Computed values

Within r2SCAN, the (100) surface of Ag2Te2O7 (Imma) is found to have a surface energy of 0.8 J/m².
The (001) surface of BaZnB2O5 (C2) was studied in r2SCAN, where its surface energy equals 0.6 J/m².
Mo4N3(0001) (P6_3/mmc) was studied in r2SCAN, where its surface energy equals 2.0 J/m².
Within r2SCAN+rVV10, Ta3Cr3N(110) (Fd-3m) is found to have a surface energy of 3.2 J/m².
Within r2SCAN, corundum-type gallia(01-12) is found to have a surface energy of 1.5 J/m².
Nb4GaB(221) (P4/mcc) was studied in r2SCAN, where its surface energy equals 2.8 J/m².
Hf6CoGa2(11-21) (P-62m) (treated as non-magnetic) was studied in r2SCAN, where its surface energy equals 2.0 J/m².
The (120) surface of Y6Bi17CrO36 (P1) was studied in r2SCAN (remark: perhaps lowered by a distortion), where its surface energy equals 0.5 J/m².